Computed values

Nb$_{5}$Pt$_{3}$O [P6$_{3}$/mcm, #193], cell and coordinates from the r²SCAN meta-GGA; LAK + Boltzmann transport with a constant relaxation time (remark: the same calculation in r2SCAN missed its lab check on Hall coefficients for a constant mean free path; the mean Hall coefficient's sign depends on the scattering that is assumed; may not be converged; so anisotropic that a polycrystal's value can lie far from the mean); ordinary weak-field Hall coefficient at 295 K (negative if electron-like) (field along a): -2.09 ×10⁻¹⁰ m³/C; ordinary weak-field Hall coefficient at 295 K (negative if electron-like) (field along c): -1.36 ×10⁻¹⁰ m³/C; ordinary weak-field Hall coefficient at 295 K (negative if electron-like) (averaged over directions): -1.85 ×10⁻¹⁰ m³/C
A15 Nb$_{3}$Ga [Pm$\bar{3}$n, #223], cell and coordinates from the r²SCAN meta-GGA; PBEsol + Boltzmann transport with a constant mean free path (remark: the same calculation in r2SCAN missed its lab check; the lattice has imaginary phonons at 295 K in one or more functionals; the mean Hall coefficient's sign depends on the scattering that is assumed); ordinary weak-field Hall coefficient at 295 K (negative if electron-like): -0.979 ×10⁻¹⁰ m³/C
LaPtGa [Pnma, #62], at the r2SCAN equilibrium geometry, lattice constants ordered b < a < c; LAK + Boltzmann transport with a constant mean free path (remark: the same calculation in r2SCAN missed its lab check; the mean Hall coefficient's sign depends on the scattering that is assumed); ordinary weak-field Hall coefficient at 295 K (negative if electron-like) (field along a): -0.448 ×10⁻¹⁰ m³/C; ordinary weak-field Hall coefficient at 295 K (negative if electron-like) (field along b): -3.72 ×10⁻¹⁰ m³/C; ordinary weak-field Hall coefficient at 295 K (negative if electron-like) (field along c): -2.10 ×10⁻¹⁰ m³/C; ordinary weak-field Hall coefficient at 295 K (negative if electron-like) (averaged over directions): -2.09 ×10⁻¹⁰ m³/C
BaTaSe$_{3}$ [P6$_{3}$/mmc, #194], cell and coordinates from the r²SCAN meta-GGA; LAK + Boltzmann transport with a constant relaxation time (remark: the same calculation in r2SCAN missed its lab check on Hall coefficients for a constant mean free path; without dispersion, so weakly bound layers or chains may lie too far apart; so anisotropic that a polycrystal's value can lie far from the mean); ordinary weak-field Hall coefficient at 295 K (negative if electron-like) (field along a): -4.29 ×10⁻¹⁰ m³/C; ordinary weak-field Hall coefficient at 295 K (negative if electron-like) (field along c): -61.6 ×10⁻¹⁰ m³/C; ordinary weak-field Hall coefficient at 295 K (negative if electron-like) (averaged over directions): -23.4 ×10⁻¹⁰ m³/C
LaPdAs [P63/mmc], r2SCAN structure; PBEsol + Boltzmann transport with a constant relaxation time (remark: the same calculation in r2SCAN missed its lab check on Hall coefficients for a constant mean free path; the mean Hall coefficient's sign depends on the scattering that is assumed; so anisotropic that a polycrystal's value can lie far from the mean); ordinary weak-field Hall coefficient at 295 K (negative if electron-like) (field along a): 129 ×10⁻¹⁰ m³/C; ordinary weak-field Hall coefficient at 295 K (negative if electron-like) (field along c): 94.9 ×10⁻¹⁰ m³/C; ordinary weak-field Hall coefficient at 295 K (negative if electron-like) (averaged over directions): 118 ×10⁻¹⁰ m³/C
Y$_{4}$C$_{5}$ [Pbam, #55], r2SCAN-optimized geometry with lattice parameters c < a < b; PBEsol + Boltzmann transport with a constant mean free path (remark: the same calculation in r2SCAN missed its lab check); ordinary weak-field Hall coefficient at 295 K (negative if electron-like) (field along a): -2.31 ×10⁻¹⁰ m³/C; ordinary weak-field Hall coefficient at 295 K (negative if electron-like) (field along b): -3.34 ×10⁻¹⁰ m³/C; ordinary weak-field Hall coefficient at 295 K (negative if electron-like) (field along c): 10.2 ×10⁻¹⁰ m³/C; ordinary weak-field Hall coefficient at 295 K (negative if electron-like) (averaged over directions): 1.52 ×10⁻¹⁰ m³/C
γ-PtBi$_{2}$, cell and coordinates from the r²SCAN meta-GGA; PBEsol + Boltzmann transport with a constant relaxation time (remark: the same calculation in r2SCAN missed its lab check on Hall coefficients for a constant mean free path; without dispersion, so weakly bound layers or chains may lie too far apart); ordinary weak-field Hall coefficient at 295 K (negative if electron-like) (field along a): 2.97 ×10⁻¹⁰ m³/C; ordinary weak-field Hall coefficient at 295 K (negative if electron-like) (field along c): 5.73 ×10⁻¹⁰ m³/C; ordinary weak-field Hall coefficient at 295 K (negative if electron-like) (averaged over directions): 3.89 ×10⁻¹⁰ m³/C
AuPb$_{2}$ [I4/mcm, #140], cell and coordinates from the r²SCAN meta-GGA; PBEsol + Boltzmann transport with a constant mean free path (remark: the same calculation in r2SCAN missed its lab check); ordinary weak-field Hall coefficient at 295 K (negative if electron-like) (field along a): -2.07 ×10⁻¹⁰ m³/C; ordinary weak-field Hall coefficient at 295 K (negative if electron-like) (field along c): 1.78 ×10⁻¹⁰ m³/C; ordinary weak-field Hall coefficient at 295 K (negative if electron-like) (averaged over directions): -0.782 ×10⁻¹⁰ m³/C
La$_{4}$CoCd [F$\bar{4}$3m, #216], cell and coordinates from the r²SCAN meta-GGA; r2SCAN + Boltzmann transport with a constant relaxation time (remark: this method missed its lab check on Hall coefficients for a constant mean free path); ordinary weak-field Hall coefficient at 295 K (negative if electron-like): -19.3 ×10⁻¹⁰ m³/C
α-ThSi2-type LaGe$_{2}$ [I4$_{1}$/amd, #141], cell and coordinates from the r²SCAN meta-GGA; HSE06 + Boltzmann transport with a constant mean free path (remark: the same calculation in r2SCAN missed its lab check); ordinary weak-field Hall coefficient at 295 K (negative if electron-like) (field along a): -3.25 ×10⁻¹⁰ m³/C; ordinary weak-field Hall coefficient at 295 K (negative if electron-like) (field along c): -12.0 ×10⁻¹⁰ m³/C; ordinary weak-field Hall coefficient at 295 K (negative if electron-like) (averaged over directions): -6.17 ×10⁻¹⁰ m³/C
hcp Cd [P63/mmc]; RPBE + Boltzmann transport with electron-phonon scattering (remark: the same calculation in r2SCAN missed its lab check on Hall coefficients for a constant mean free path; the phonons aren't converged); ordinary weak-field Hall coefficient at 295 K (negative if electron-like) (field along a): 1.18 ×10⁻¹⁰ m³/C; ordinary weak-field Hall coefficient at 295 K (negative if electron-like) (field along c): 0.819 ×10⁻¹⁰ m³/C; ordinary weak-field Hall coefficient at 295 K (negative if electron-like) (averaged over directions): 1.06 ×10⁻¹⁰ m³/C; phonon-limited Hall mobility at 295 K (from the means over directions): 5.7 cm²/(V s)
LiCu$_{2}$Sn [P6$_{3}$/mmc, #194], cell and coordinates from the r²SCAN meta-GGA; HSE06 + Boltzmann transport with a constant mean free path (remark: the same calculation in r2SCAN missed its lab check); ordinary weak-field Hall coefficient at 295 K (negative if electron-like) (field along a): 2.30 ×10⁻¹⁰ m³/C; ordinary weak-field Hall coefficient at 295 K (negative if electron-like) (field along c): 2.80 ×10⁻¹⁰ m³/C; ordinary weak-field Hall coefficient at 295 K (negative if electron-like) (averaged over directions): 2.46 ×10⁻¹⁰ m³/C
Ta3Al2C [P4132], r2SCAN structure; r2SCAN with spin–orbit coupling + Boltzmann transport with a constant relaxation time (remark: the same calculation in r2SCAN missed its lab check on Hall coefficients for a constant mean free path); ordinary weak-field Hall coefficient at 295 K (negative if electron-like): -6.58 ×10⁻¹⁰ m³/C
ZrAu$_{4}$ [Pnma, #62], at the r2SCAN equilibrium geometry, lattice constants ordered b < a < c; LAK + Boltzmann transport with a constant relaxation time (remark: the same calculation in r2SCAN missed its lab check on Hall coefficients for a constant mean free path); ordinary weak-field Hall coefficient at 295 K (negative if electron-like) (field along a): -7.57 ×10⁻¹⁰ m³/C; ordinary weak-field Hall coefficient at 295 K (negative if electron-like) (field along b): -6.02 ×10⁻¹⁰ m³/C; ordinary weak-field Hall coefficient at 295 K (negative if electron-like) (field along c): -4.59 ×10⁻¹⁰ m³/C; ordinary weak-field Hall coefficient at 295 K (negative if electron-like) (averaged over directions): -6.06 ×10⁻¹⁰ m³/C
LiSn [P2/m, #10], at the r2SCAN equilibrium geometry, lattice constants ordered b < a < c; r2SCAN + Boltzmann transport with a constant mean free path (remark: this method missed its lab check; the bands' parts of the mean Hall coefficient nearly cancel, so unequal scattering could change even its sign; so anisotropic that a polycrystal's value can lie far from the mean); ordinary weak-field Hall coefficient at 295 K (negative if electron-like) (averaged over directions): 1.06 ×10⁻¹⁰ m³/C
ZrCd [P4/nmm, #129], cell and coordinates from the r²SCAN meta-GGA; LAK + Boltzmann transport with a constant relaxation time (remark: the same calculation in r2SCAN missed its lab check on Hall coefficients for a constant mean free path; a component's sign depends on the scattering that is assumed); ordinary weak-field Hall coefficient at 295 K (negative if electron-like) (field along a): 6.64 ×10⁻¹⁰ m³/C; ordinary weak-field Hall coefficient at 295 K (negative if electron-like) (field along c): 0.107 ×10⁻¹⁰ m³/C; ordinary weak-field Hall coefficient at 295 K (negative if electron-like) (averaged over directions): 4.46 ×10⁻¹⁰ m³/C